stannite Cu2CdGeTe4, at 1.5 GPa by r²SCAN+rVV10 => volume 27 Å³ per atom
ScAgCd2 [Fm-3m] by HSE06 => density of states within about 0.2 eV of the Fermi level 0.381 states/eV per atom, mean Fermi velocity 6.704 10⁵ m/s, shear modulus (Hill average) 25.97 GPa, Young's modulus (Hill average) 69.71 GPa, elastic constant C11 82.35 GPa, elastic constant C12 69.12 GPa
InGa4P3As2 [R3m], at 1.5 GPa by PBEsol (remark: without LO-TO splitting) => highest zone-center phonon frequency 382 cm⁻¹
YScCu2O2Te2 [P4mm] by TASK => mean electron effective mass 1.29 electron masses
Li2BaTiO4 [I-42m] by r2SCAN (remark: without LO-TO splitting) => highest zone-center phonon frequency 726 cm⁻¹
Cs2Na3LiAsP [Pm] by LDA => lowest optical phonon at the zone centre (negative if imaginary) 39.41 cm⁻¹
ZrVRu2 [P4/mmm] by optB88-vdW => volume 16 Å³ per atom
Li2GeF6 [P-31m] by TM => formation energy -2.8 eV per atom
ordered Hf0.5Zr0.5V5 [C2/m], -0.8% equibiaxial strain in (001) by MACE-MPA-0 (machine-learned potential) => volume 15 Å³ per atom
Ni5Sb [Cmmm] by WC => density of states within about 0.4 eV of the Fermi level 1.329 states/eV per atom
Ti3AuN [Pm-3m] by PBEsol+DMFT => computed band gap 0.0 eV
chalcopyrite CuGaSe2 [I-42d], at 1 GPa by HSE06 => computed smallest direct gap 1.425 eV [experiment: CuGaSe2 (chalcopyrite, I-42d) at ambient pressure: band gap = 1.68 eV]
Ge2Si2C [R3m], -1.2% equibiaxial strain in (0001) by r2SCAN => lowest optical phonon at the zone centre (negative if imaginary) 54.05 cm⁻¹
MgZn3O2S2 [Pmm2] by PBEsol => volume 13 Å³ per atom
RhIn2 [P4/mmm] by PBEsol => elastic constant C13 81.45 GPa, elastic constant C33 219.3 GPa, elastic constant C44 44.74 GPa, Poisson's ratio (Hill average) 0.310, longitudinal speed of sound in a polycrystal 4.441 km/s, transverse speed of sound in a polycrystal 2.329 km/s
Cu4SSeTe2 [P3m1], +1% equibiaxial strain in (10-10) by r2SCAN => density of states within about 0.2 eV of the Fermi level 0.721 states/eV per atom, energy relative to the unstrained cell 0.873 meV/atom, mean in-plane stress, positive in tension 0.669 GPa
LaYSe2 [P4/mmm] by PBEsol => density of states within about 0.4 eV of the Fermi level 0.520 states/eV per atom, highest zone-centre vibration of the computed cell 210.8 cm⁻¹, energy of mixing from LaSe and YSe in the Fm-3m structure 37.87 meV/atom
CaBa2Br6 [R-3m] by rVV10 => volume 38 Å³ per atom
Ru3RhSn8 [P422], ε_biax = +2% in the (100) plane, all other strains zero by MACE-MPA-0 (machine-learned potential) => lowest optical phonon at the zone centre (negative if imaginary) 50.84 cm⁻¹
B5N4Sb [I-4] by PBEsol => static dielectric constant 10
SrZn3O4 [Pm-3m] by AM05 (remark: without LO-TO splitting) => highest zone-center phonon frequency 592 cm⁻¹
Mo2STe3 [P-3m1], -3% biaxial strain in the (0001) plane by BEEF-vdW (remark: without LO-TO splitting) => highest zone-center phonon frequency 401 cm⁻¹
RhSc2AlS6 [R-3] by HSE06 => formation energy -1.4 eV per atom
Sr2RuGa [R3m] by vdW-DF-cx => volume 31 Å³ per atom